Calculated properties

non-crystalline InGaZnO4 formed by cooling at 3 kelvin per picosecond, Ga atom (bonded to 4 O at 1.82 to 1.87 Å), pristine structure from quench run 7 / r2SCAN with semicore states (remark: such values missed their lab check; a learned potential made the glass) / ⁷¹Ga quadrupole coupling constant (C_Q) 14.6 MHz